Calculated properties

| crystal | case | method | remark | result |
|---|---|---|---|---|
| bare cubic TaN(100), distorted | reaction Ru(dmpd)2 → C14H21Ru* + H* (by C-H scission, on the surface's metal atoms; Ru(dmpd)2 = bis(2,4-dimethylpentadienyl)ruthenium), 1.54 nm² of surface per supercell | RPBE//r2SCAN+rVV10 | not checked against measurements; its electronic state is in doubt; other bonds change too; the ideal slab's distortion is peculiar to this cell | energy change of reaction from isolated reactants to adsorbed products -1.89 eV |
| *CCNH → *CCN + *H on the Ni/Si-terminated NiSi(111) facet | - | RPBE//rev-vdW-DF2 | not checked against measurements | reaction energy for separately adsorbed reactants and products -0.14 eV |
| the reaction NH3* + O* → NH2* + OH* on Rh(111) precovered with 9.9 O per nm² | 1.01 nm² cell | RPBE//rev-vdW-DF2 | not checked against measurements; the layer rearranges into a higher form than its reference, and a lower one may exist; the search may have missed a lower arrangement of the layer | reaction energy for separately adsorbed reactants and products 0.78 eV |
| the reaction Al(CH3CH(CH2)CH3)2F* → Al(CH3CH(CH2)CH3)F* + CH3CH(CH2)CH3* on Al-terminated Al3Ta(110) | - | RPBE//rev-vdW-DF2 | this method puts whole depositions too far uphill | reaction energy for separately adsorbed reactants and products -0.02 eV |
| Mo(110) with 3.6 F/nm² on the terrace | etch step *MoO2F + *F → MoO2F2(g) (the Mo is an adatom, and takes F from the terrace), periodic surface cell, 1.12 nm² in area | RPBE//r2SCAN+rVV10 | not checked against measurements; the initial surface has a lower form | reaction energy to the separated products 2.26 eV; energy change of the surface reaction up to the adsorbed products, without desorption 0.05 eV; energy change to the adsorbed product in its lowest-energy binding mode found -0.21 eV |
| the reaction TaCp(CO)4* + H* → Ta(CO)4* + CpH* on Si-terminated TaSi2(10-12) | - | rev-vdW-DF2 | this method puts whole depositions too far uphill; the surface itself rearranges | reaction energy for separately adsorbed reactants and products -0.75 eV |
| step in which adsorbed CH3NC(CH2)NCH2 and adsorbed O react to give adsorbed CH3NC(CH2)NCH and adsorbed OH on Ru(10-11) | - | RPBE//rev-vdW-DF2 | not checked against measurements | reaction energy for separately adsorbed reactants and products 0.37 eV |
| OH-terminated amorphous SiO2 (4.1 OH nm⁻²) | reaction O-[C5H13O2Si]* + Hf(OtBu)4 → O-Hf(OtBu)3* + [C5H13O2Si]OtBu (Hf(OtBu)4 = tetrakis(tert-butoxo)hafnium) at a full inhibitor layer of trimethoxy(propyl)silane (bound by Si(nPr)(OMe)3 + H* → SiC5H13O2* + CH4O; 2.8 per nm²), less one molecule per cell,, 1.45 nm² of surface per supercell | HSE06-D3(BJ)//r2SCAN+rVV10 | not checked against measurements; one patch of a glass that a learned potential made; the slab has a lower form | energy change of reaction from isolated reactants to adsorbed products 0.63 eV |
| hydroxylated monoclinic HfO2(-111), with 2.3 terminal OH and 2.3 bridging OH per nm² | reaction Hf(NMe2)4 → Hf(NMe2)3* + NMe2* (with further changes of bonds; Hf(NMe2)4 = tetrakis(dimethylamido)hafnium), 1.31 nm² cell | optB88-vdW//r2SCAN+rVV10 | not checked against measurements; other bonds change too | reaction energy to the adsorbed products relative to the separated reactants (annealed surface) -4.10 eV |
| CH2CO* → CH2* + CO* on Ir(211) | - | rev-vdW-DF2 | not checked against measurements | reaction energy for separately adsorbed reactants and products -1.27 eV |
| amorphous phase of Si2N2O | reaction Si-N + H2 → Si-H + H-N of one molecule with one Si-N bond, one representative scissile bond of 1.73 Å making angles of 86° and 119° at N, first shells: 1 O and 3 N around the attacked Si, 3 Si around the leaving N | rev-vdW-DF2 on r2SCAN+rVV10 geometries | the same calculation in r2SCAN+rVV10 missed its lab check on reaction energies; a learned potential made the glass; the attacked bond doesn't fully break | reaction energy relative to the gas-phase molecule and the pristine glass (negative = exothermic) 1.60 eV |
| AlN(10-10) with adsorbed NH2 (one per top Al) and H (one per top N) | reaction N-H* + N-Hf(NH2)3* → (N)2Hf(NH2)2* + NH3 (condensation; following N-H* + HfCl4 → N-HfCl3* + HCl and then N-HfCl3* + NH3 → N-HfCl2(NH2)* + HCl and then N-HfCl2(NH2)* + NH3 → N-HfCl(NH2)2* + HCl and then N-HfCl(NH2)2* + NH3 → N-Hf(NH2)3* + HCl; the grafted Hf is bonded to one NH and one NH2 of the surface), slab model with a 0.93 nm² lateral cell | RPBE//r2SCAN+rVV10 | not checked against measurements | reaction energy to the separated products 0.94 eV; E_rxn to the isolated products, best site sampled -0.26 eV; pre-desorption reaction energy (to adsorbed products) 0.32 eV; desorption energy of the gaseous product 0.63 eV |
| Si(100)-(2×1), with one H on each dimer atom | reaction Si-H* + Hf(NEtMe)4 → Si-Hf(NEtMe)3* + HNEtMe (Hf(NEtMe)4 = tetrakis(ethylmethylamido)hafnium), 1.18 nm² cell | rev-vdW-DF2//r2SCAN+rVV10 | not checked against measurements | energy change of reaction from isolated reactants to adsorbed products -0.43 eV; reaction energy including product desorption, relative to the separated reactants -0.23 eV; desorption energy of the gaseous by-product 0.20 eV |
| reaction Al(CH3CH(CH2)CH3)(N(CH3)2)* → Al(CH3CH(CH2)CH3)* + N(CH3)2* on Al-terminated γ-TiAl(110) | - | r2SCAN+rVV10//rev-vdW-DF2 | this method puts whole depositions too far uphill; the slab's lower magnetic state isn't used | reaction energy for separately adsorbed reactants and products 0.24 eV |
| bare C54-TiSi2(001) | reaction Ru(tmm)(CO)3 → Ru(tmm)(CO)2* + CO* (Ru(tmm)(CO)3 = tricarbonyl(trimethylenemethane)ruthenium) at a full inhibitor layer of 3-hexyne (bound by hexyne → C6H9* + H*; 2.6 per nm²), less one molecule per cell,, 1.57 nm² cell | optB88-vdW//r2SCAN+rVV10 | not checked against measurements; other bonds change too; the slab has a lower form | energy change of reaction from isolated reactants to adsorbed products -1.57 eV |
| reaction Al(C2H5)2(acac)* → Al(C2H5)2* + acac* on Al-terminated RuAl(100) | acac: acetylacetonate | r2SCAN+rVV10//rev-vdW-DF2 | this method puts whole depositions too far uphill | reaction energy for separately adsorbed reactants and products 1.78 eV |